First-principles data

Task: estimate the HSE12 result for intermetallic Ru2CoAl3 in P4/mmm.
Answer: density of states within about 0.2 eV of the Fermi level 0.311 states/eV per atom, shear modulus (Hill average) 132.3 GPa, Young's modulus (Hill average) 329.2 GPa, elastic constant C11 386.0 GPa, elastic constant C12 98.95 GPa and elastic constant C13 141.6 GPa

Task: estimate the HSE06 result for InZnAsO in R-3m (remark: doubtful: it includes the strain energy of another functional's geometry).
Answer: energy of formation -0.59 eV/atom

Task: estimate the r2SCAN+rVV10 result for sodium cadmium indium bromide (NaCd2InBr6) in R3.
Answer: volume 30.0 Å³/atom

Q: What does GW (G0W0@HSE06) give for Cd2HgSTe2 in Imm2?
A: The calculated smallest direct gap is 1.081 eV.

Q: What does PBEsol give for strontium platinum phosphide (SrPtP2) in P2/m?
A: The density of states within about 0.2 eV of the Fermi level is 0.104 states/eV per atom, the shear modulus (Hill average) is 40.44 GPa, the Young's modulus (Hill average) is 103.6 GPa, the Poisson's ratio (Hill average) is 0.281, the longitudinal speed of sound in a polycrystal is 4.427 km/s and the transverse speed of sound in a polycrystal is 2.443 km/s.

Q: What does PBEsol give for iron thallium germanide (Fe6TlGe) in P4/mmm?
A: The energy of formation is 0.13 eV/atom.

Task: estimate the rVV10 result for intermetallic Sr2AgHg in Amm2.
Answer: density of states within about 0.2 eV of the Fermi level 0.661 states/eV per atom and mean Fermi velocity 4.264 10⁵ m/s

Task: estimate the r2SCAN result for Ga2In3As2P3 in R3m.
Answer: volume 24.6 Å³/atom

Q: What does HSE06 give for calcium indium tin oxide (CaIn2SnO6) in R3?
A: The calculated band gap is 3.40 eV.

Q: What does PBEsol give for Mg4S5O3 in R3?
A: The energy of formation is -1.28 eV/atom.

Q: What does r2SCAN give for hafnium tantalum aluminum carbide (HfTa2AlC4) in Pmmm?
A: The density is 11.52 g/cm³, the mean distance to the nearest neighbour is 2.198 Å, the lattice constant a is 3.159 Å, the lattice constant b is 4.472 Å, the lattice constant c is 6.278 Å and the mean distance from the Ta site to its 6 nearest neighbours is 2.230 Å.

Q: What does HSE06 give for PtNi2Al in I-4m2?
A: The calculated band gap is 0.00 eV.

Q: What does r2SCAN give for Zn2GeSiN4 in I-4 (-3% (001) biaxial strain)?
A: The strain normal to the (001) plane is 3.289 %.

Q: What does PBEsol give for intermetallic Sc3Zr in P-6m2?
A: The lattice constant a is 3.252 Å, the lattice constant c is 10.15 Å, the density is 4.037 g/cm³ and the mean distance to the nearest neighbour is 3.140 Å.

Task: estimate the PBEsol result for fluorite-type CoSi2 in Fm-3m (+2% biaxial strain in the (001) plane).
Answer: phonon-limited resistivity at 300 K 10.0 μΩ cm
As measured, unstrained CoSi2 (fluorite, Fm-3m) has a resistivity of 15 μΩ cm (298 K, approximate).

Task: estimate the r2SCAN result for copper indium aluminum telluride (CuIn4AlTe8) in P-42m (remark: without LO-TO splitting).
Answer: top optical phonon 311 cm-1